Within HSE06, the point defect W$_\text{i}$ in gallium arsenide is found to have a distance between W and its nearest neighbor Ga in the +3 charge state of 2.68 angstrom, a distance between W and its nearest neighbor Ga in the +2 charge state of 2.56 angstrom, a distance between W and its nearest neighbor Ga in the +1 charge state of 2.53 angstrom and a distance between W and its nearest neighbor Ga in the 0 charge state of 2.53 angstrom.